Calculated properties

According to harmonic transition-state theory on r²SCAN+rVV10//rev-vdW-DF2, C-Si bond scission in adsorbed SiC to give C* + Si* on Al/Rh-terminated RhAl(110) (remark: the same calculation in rev-vdW-DF2 missed its lab check on barriers; the saddle has no imaginary mode on a rigid slab) has a log10(k1/s⁻¹), forward step, T = 200 °C of 4.4, a log10(k1/s⁻¹), forward step, T = 300 °C of 5.9, a log10(k1/s⁻¹), forward step, T = 400 °C of 6.9 and a 300 °C reverse rate constant per site at unit coverages, log10(k/s⁻¹) of 8.8.
At the harmonic transition-state theory on rev-vdW-DF2 level, SiH3N(CH3)2* ⟶ SiH2N(CH3)2* + H* at the Si-terminated (011) facet of RhSi (MnP structure type, lattice constants b < a < c) (remark: this method missed its lab check on barriers; it probably has a faster way to split) shows a log10(k1/s⁻¹), forward step, T = 200 °C of 12.8, a log10(k1/s⁻¹), forward step, T = 300 °C of 12.9, a log10(k1/s⁻¹), forward step, T = 400 °C of 12.9, a 300 °C reverse rate constant per site at unit coverages, log10(k/s⁻¹) of 5.4 and a log10 of the reactive sticking probability at 300 °C of 0.0.